Calculated properties

| Crystal | Symmetry | Case | Functional | Remark | Theoretical shear strength at the first true-stress peak [GPa] |
|---|---|---|---|---|---|
| Pd2 Si1 | P-62m, No. 189 | Fe2P-type structure, in shear on (11-20) along [0001], other stresses relaxed | RPBE | the same calculation in r2SCAN missed its lab check | 10.8 |